Simulation summary

| Formula | System | Method | Remark | Result |
|---|---|---|---|---|
| otherwise Cl-covered Si(001) with a (2×1) reconstruction | reaction SiH2Cl2(g) → SiHCl2* + H* (dissociative adsorption) at the two atoms of one dimer (bare Si and bare Si), 2.36 nm² cell | transition-state theory on rev-vdW-DF2//r²SCAN+rVV10 | r2SCAN+rVV10 missed its lab check on barriers | common logarithm of the barrier-crossing frequency per free site, in s⁻¹, from the gas at 1 Torr and 400 °C 2.2; common logarithm of the barrier-crossing frequency per free site, in s⁻¹, from the gas at 1 Torr and 600 °C 2.0; common logarithm of the barrier-crossing frequency per free site, in s⁻¹, from the gas at 1 Torr and 800 °C 1.9; common logarithm of the barrier-crossing frequency per free site, in s⁻¹, from the gas at 1 Torr and 1000 °C 1.9; log10 of the rate constant in s⁻¹ from the adsorbed state at 400 °C 9.2; log10 of the rate constant in s⁻¹ from the adsorbed state at 600 °C 9.9 |
| gas-phase reaction Mg(NEt2)2 → MgH(NEt2) + EtN=CHMe | - | transition-state theory on ωB97M-V//PBE0-D3(BJ) | not checked against measurements; the saddle lies below the separated products | log10 of the high-pressure-limit rate constant in s⁻¹ at 200 °C -0.8; log10 of the high-pressure-limit rate constant in s⁻¹ at 300 °C 1.7; log10 of the high-pressure-limit rate constant in s⁻¹ at 400 °C 3.5 |
| otherwise H-covered Si(001) with a (2×1) reconstruction | reaction SiH2CH3* + H* → SiH2* + CH4(g) (elimination from an adsorbed fragment; the group's CH3 leaves with the other site's H) at neighbouring atoms of two dimers in one row (Ge-SiH2CH3 and Ge-H), 2.36 nm² cell | transition-state theory on ωB97M-V//r²SCAN+rVV10 | not checked against measurements | common logarithm of the reaction rate constant over the barrier (s⁻¹) at T = 400 °C -7.7; common logarithm of the reaction rate constant over the barrier (s⁻¹) at T = 600 °C -3.0; common logarithm of the reaction rate constant over the barrier (s⁻¹) at T = 800 °C -0.1; common logarithm of the reaction rate constant over the barrier (s⁻¹) at T = 1000 °C 2.0 |
| the aqueous cleavage of the Si-Sn bond of SiF3-SnH3 (a cluster model of SiGeSn) by OH⁻ | 3 further explicit waters, etchant at 1 mol/L, associative path | DLPNO-CCSD(T)/CBS//B3LYP-D4 plus ωB97M-V/SMD solvation | this method missed its lab check | Gibbs energy of the fourth intermediate relative to the separated reactants (with the bond broken and a new group on the center, 25 °C) -60.1 kJ/mol; ΔG(TS5) vs. separated reactants (H transfer, 25 °C) -55.1 kJ mol⁻¹; relative free energy of the product complex (PC) at 25 °C, with the sum of the isolated reactants set to zero -161.5 kJ mol⁻¹ |